compound  symmetry  case  method  remark  result  measured
Ag<sub>8</sub>Cu intermetallic  -  (001) surface slab, thickness ≈ 11 Å, indexed as {311} in the underlying cubic cell, Zn substituted for the outermost Ag  DFT (PBEsol)  -  mean nearest-neighbour (NN) spacing 2.671 angstrom; vertical height h between the lowest and highest atoms 8.747 angstrom; distance from a substituent to the closest unsubstituted atom of the slab 2.647 angstrom  -
strontium palladium phosphide (Sr<sub>2</sub>Pd<sub>5</sub>P<sub>2</sub>)  P4/mmm  calcium-on-strontium substitution (CaSr) (16-fold site), 1/8 substitution  DFT (PBEsol)  -  substitution energy -0.24 eV  -
PtPdNi2  P4mm  -  r2SCAN meta-GGA  -  cell parameter a 2.697 angstrom; lattice constant c 7.121 angstrom  -
tantalum niobium vanadium nitride (TaNbVN<sub>3</sub>)  P3m1  carbon-on-nitrogen substitution (C<sub>N</sub>) (next to 3 Nb and 3 Ta), 16.7% C-doped  DFT (PBEsol)  -  N(E) within ~0.4 eV of E<sub>F</sub> 0.325 states/eV per atom  -
rock-salt AgCl(001) surface  Fm-3m  film 16.3 angstroms in thickness  r2SCAN meta-GGA  -  VBM depth below vacuum 5.69 eV  AgCl (Fm-3m): ionisation energy 7.55 eV (UPS)
GaPOS3  P1  neutral Ga vacancy, 36-atom cell, from the pure elements  HSE06 hybrid DFT  -  defect formation enthalpy ΔH<sub>f</sub> 4.87 eV  -
Mg<sub>2</sub>GeO<sub>4</sub>  I4<sub>1</sub>/amd  nickel-on-magnesium substitution (NiMg), 1/8 substitution  r2SCAN meta-GGA  -  cell parameter a 5.826 angstrom; lattice constant c 8.236 angstrom; mean dopant–neighbour distance over the 6 closest atoms 2.064 angstrom; relative change in mean atomic volume -0.145 %  -
Ba<sub>2</sub>SiO<sub>4</sub>(010) surface  P2<sub>1</sub>/m  film 5.7 angstroms in thickness  r²SCAN+D4  -  surface energy γ 0.67 J/m²  -
B<sub>6</sub>P<sub>2</sub>AsSb<sub>3</sub>  P3m1  neutral vacancy on the boron sublattice (VB) (next to 3 As and 1 Sb), vs. pure elements, 48 atoms/cell  DFT-LDA  doubtful: it includes the strain energy of another functional's geometry  defect formation enthalpy ΔH<sub>f</sub> 1.62 eV  -
cadmium manganese bromide (CdMn<sub>2</sub>Br<sub>6</sub>)  P-31m  atomically thin sheet, 1 ML  rVV10  -  VBM depth below vacuum 6.21 eV  -
Hf<sub>3</sub>Nb<sub>2</sub>C<sub>3</sub>N<sub>2</sub>  -  (110) surface slab, around 9 Å in thickness, indices relative to the ordered structure's axes, outermost C exchanged for Si  HSE06 hybrid DFT  -  calculated band-gap energy 0.00 eV  -
ruthenium cobalt gallium germanide (RuCoGaGe)  F-43m  (110) surface, film 8.3 angstroms in thickness  AM05  -  N(E) within ~0.2 eV of E<sub>F</sub> 0.638 states/eV per atom  -
MgCu<sub>2</sub>SiSSe<sub>3</sub>  Cm  -  PBEsol+D3  -  electron effective mass m* 0.16 m_0  -
Li2ZnSi  P63/mmc  (0001) surface, 16.3 Å film  r2SCAN meta-GGA  -  surface energy γ 0.41 J/m²  -
CsSr<sub>2</sub>O<sub>6</sub>I  R3  -  HLE16  -  average ε<sub>∞</sub> 2.720; n<sub>∞</sub> (orientational average) 1.649; n<sub>e</sub> − n<sub>o</sub> -0.040  -
MAX-phase Nb<sub>2</sub>GaC(11-20) surface  -  film 6.2 angstroms in thickness  DFT (PBEsol)  doubtful  N(E) within ~0.2 eV of E<sub>F</sub> 0.662 states/eV per atom  -